| crystal | case | theory | remark | result |
|---|---|---|---|---|
| the reaction CCHCCHO* + O* → CCHCCO* + OH* on Ru(10-15) | - | rev-vdW-DF2 | a much lower path may exist | C-H distance in the transition state (breaking bond) 1.42 Å; H-O distance in the transition state (forming bond) 1.29 Å; magnitude of the transition state's imaginary frequency (rigid slab) 1431 cm-1; net Bader charge on the adsorbate in the transition state -1.69 e; zero-point correction to the forward barrier -0.17 eV |
| the reaction (CH3)3CN* → CH3C(CH2)(CH3)N* + H* on Mo/Si-terminated tetragonal MoSi2(110) | - | rev-vdW-DF2 | - | C-H distance in the transition state (breaking bond) 1.68 Å; magnitude of the transition state's imaginary frequency (rigid slab) 721 cm-1; net Bader charge on the adsorbate in the transition state -1.77 e; zero-point correction to the forward barrier -0.15 eV |
| the reaction CH3N(C)CH2CH2NCH3* → CH3N(C)CH2CH2NCH2* + H* on Al/Ni-terminated NiAl(110) | - | rev-vdW-DF2 | - | C-H distance in the transition state (breaking bond) 1.57 Å; magnitude of the transition state's imaginary frequency (rigid slab) 1011 cm-1; net Bader charge on the adsorbate in the transition state -1.65 e; zero-point correction to the forward barrier -0.15 eV |
| the reaction cyclo[CCHCHCHCHCH]* + O* → cyclo[CCCHCHCHCH]* + OH* on Rh(211) | - | rev-vdW-DF2 | - | C-H distance in the transition state (breaking bond) 1.41 Å; H-O distance in the transition state (forming bond) 1.29 Å; magnitude of the transition state's imaginary frequency (rigid slab) 1592 cm-1; net Bader charge on the adsorbate in the transition state -0.94 e; zero-point correction to the forward barrier -0.17 eV |
| dissociation of adsorbed C2H5 to adsorbed C2H4 and H on Sc/Si-terminated ScSi(010) (unit cell with c < a < b) | - | rev-vdW-DF2 | - | C-H distance in the transition state (breaking bond) 1.75 Å; magnitude of the transition state's imaginary frequency (rigid slab) 377 cm-1; net Bader charge on the adsorbate in the transition state -0.67 e; zero-point correction to the forward barrier -0.13 eV |
| the reaction Rh(C2H5)(PF3)2* → Rh(C2H4)(PF3)2* + H* on Al/Rh-terminated RhAl(110) | - | rev-vdW-DF2 | - | C-H distance in the transition state (breaking bond) 1.61 Å; magnitude of the transition state's imaginary frequency (rigid slab) 948 cm-1; net Bader charge on the adsorbate in the transition state -0.95 e; zero-point correction to the forward barrier -0.17 eV |
| elementary step CH3CH2CH2CH3* + * → CH3CH2CH2CH2* + H* on Co(0001) | - | rev-vdW-DF2 | - | C-H distance in the transition state (breaking bond) 1.63 Å; magnitude of the transition state's imaginary frequency (rigid slab) 856 cm-1; net Bader charge on the adsorbate in the transition state -0.22 e; zero-point correction to the forward barrier -0.16 eV |
| the reaction CH3CH2CHC* → CH3CHCHC* + H* on Co/Si-terminated CoSi(100) | - | rev-vdW-DF2 | - | C-H distance in the transition state (breaking bond) 1.54 Å; magnitude of the transition state's imaginary frequency (rigid slab) 720 cm-1; net Bader charge on the adsorbate in the transition state -1.58 e; zero-point correction to the forward barrier -0.14 eV |
| elementary step CH3CH(CH2)OH* + * → CH2CH(CH2)OH* + H* on Ir(111) | - | rev-vdW-DF2 | - | C-H distance in the transition state (breaking bond) 1.46 Å; magnitude of the transition state's imaginary frequency (rigid slab) 793 cm-1; net Bader charge on the adsorbate in the transition state -0.04 e; zero-point correction to the forward barrier -0.14 eV |
| CH2CHCHC* dissociation into CHCHCHC* and H* on the Si-terminated C49-TiSi2(021) surface (a < c < b) | - | rev-vdW-DF2 | - | C-H distance in the transition state (breaking bond) 1.50 Å; magnitude of the transition state's imaginary frequency (rigid slab) 1059 cm-1; net Bader charge on the adsorbate in the transition state -2.61 e; zero-point correction to the forward barrier -0.15 eV |
| elementary step CH3C(O)2CHC(CH)O* + * → CH3C(O)2CHC(C)O* + H* on Mo(110) | - | rev-vdW-DF2 | - | C-H distance in the transition state (breaking bond) 1.64 Å; magnitude of the transition state's imaginary frequency (rigid slab) 1061 cm-1; net Bader charge on the adsorbate in the transition state -2.81 e; zero-point correction to the forward barrier -0.12 eV |
| formation of cyclo[C(O)CH2CHCHCHCHCH2CH]* and H* from cyclo[C(O)CH2CHCHCHCH2CH2CH]* on the Cu(111) facet | - | rev-vdW-DF2 | - | C-H distance in the transition state (breaking bond) 1.62 Å; magnitude of the transition state's imaginary frequency (rigid slab) 911 cm-1; net Bader charge on the adsorbate in the transition state -0.83 e; zero-point correction to the forward barrier -0.18 eV |
| the reaction CH2C* → CHC* + H* on Al-terminated θ-CuAl2(001) | - | rev-vdW-DF2 | - | C-H distance in the transition state (breaking bond) 1.79 Å; magnitude of the transition state's imaginary frequency (rigid slab) 662 cm-1; net Bader charge on the adsorbate in the transition state -2.51 e; zero-point correction to the forward barrier -0.19 eV |
| reaction CH2CH(a) → C2H2(a) + H(a) on RhSi(011) in the MnP structure with Si termination (axes b < a < c) | - | rev-vdW-DF2 | - | C-H distance in the transition state (breaking bond) 1.76 Å; magnitude of the transition state's imaginary frequency (rigid slab) 602 cm-1; net Bader charge on the adsorbate in the transition state -1.45 e; zero-point correction to the forward barrier -0.15 eV |
| surface reaction CH3CH_ads → CH2CH_ads + H_ads on IrAl(110), Al/Ir termination | - | rev-vdW-DF2 | - | C-H distance in the transition state (breaking bond) 1.51 Å; magnitude of the transition state's imaginary frequency (rigid slab) 673 cm-1; net Bader charge on the adsorbate in the transition state -0.44 e; zero-point correction to the forward barrier -0.12 eV |
| the reaction CH2CCCHCHC* → CHCCCHCHC* + H* on Ni/Si-terminated NiSi(111) | - | rev-vdW-DF2 | - | C-H distance in the transition state (breaking bond) 1.62 Å; magnitude of the transition state's imaginary frequency (rigid slab) 1079 cm-1; net Bader charge on the adsorbate in the transition state -3.58 e; zero-point correction to the forward barrier -0.17 eV |
| elementary step CH2CHC* + * → CHCHC* + H* on Ni(111) | - | rev-vdW-DF2 | - | C-H distance in the transition state (breaking bond) 1.71 Å; magnitude of the transition state's imaginary frequency (rigid slab) 829 cm-1; net Bader charge on the adsorbate in the transition state -0.69 e; zero-point correction to the forward barrier -0.15 eV |
| dissociation of adsorbed CH3N(CH2)CH2CH(CH3)O into adsorbed CH3CH(O)CH2N(CH2)CH2 and an adsorbed H atom on Ni-terminated δ-Ni2Si(100) (axes b < a < c) | - | rev-vdW-DF2 | - | C-H distance in the transition state (breaking bond) 1.70 Å; magnitude of the transition state's imaginary frequency (rigid slab) 842 cm-1; net Bader charge on the adsorbate in the transition state -0.85 e; zero-point correction to the forward barrier -0.17 eV |
| C2H2(ad) → CHC(ad) + H(ad) on β-Mo2N(001) (Mo/N-terminated) | - | rev-vdW-DF2 | - | C-H distance in the transition state (breaking bond) 1.57 Å; magnitude of the transition state's imaginary frequency (rigid slab) 766 cm-1; net Bader charge on the adsorbate in the transition state -1.11 e; zero-point correction to the forward barrier -0.10 eV |
| splitting of chemisorbed CH2OH into adsorbed CHOH and a hydrogen adatom on Si-terminated Mo5Si3(110) | - | rev-vdW-DF2 | the barrier may be too low, as DFT didn't follow the whole path | C-H distance in the transition state (breaking bond) 1.96 Å; magnitude of the transition state's imaginary frequency (rigid slab) 517 cm-1; net Bader charge on the adsorbate in the transition state -0.61 e; zero-point correction to the forward barrier -0.16 eV |
| CH3C* dissociation to CH2C* + H* over Si-terminated HfSi(210) (lattice constants b < c < a) | - | rev-vdW-DF2 | - | C-H distance in the transition state (breaking bond) 1.65 Å; magnitude of the transition state's imaginary frequency (rigid slab) 1003 cm-1; net Bader charge on the adsorbate in the transition state -1.71 e; zero-point correction to the forward barrier -0.14 eV |
| the reaction chd* → cyclo[CH2CHCHCHCHCH]* + H* on Al-terminated γ-TiAl(110) | chd: 1,3-cyclohexadiene | rev-vdW-DF2 | - | C-H distance in the transition state (breaking bond) 1.61 Å; magnitude of the transition state's imaginary frequency (rigid slab) 1130 cm-1; net Bader charge on the adsorbate in the transition state -1.03 e; zero-point correction to the forward barrier -0.21 eV |
| the reaction CH2CHCHCCH2* → CH2CCHCCH2* + H* on Si-terminated PtSi(011) (axes b < a < c) | - | rev-vdW-DF2 | - | C-H distance in the transition state (breaking bond) 1.85 Å; magnitude of the transition state's imaginary frequency (rigid slab) 578 cm-1; net Bader charge on the adsorbate in the transition state -1.22 e; zero-point correction to the forward barrier -0.16 eV |
| reaction Co(tmeda)Cl2* → Co(CH3N(CH2)CH2CH2N(CH3)CH3)Cl2* + H* on Si-terminated CoSi2(111) | tmeda: tetramethylethylenediamine | rev-vdW-DF2 | - | C-H distance in the transition state (breaking bond) 1.64 Å; magnitude of the transition state's imaginary frequency (rigid slab) 590 cm-1; net Bader charge on the adsorbate in the transition state -0.61 e; zero-point correction to the forward barrier -0.17 eV |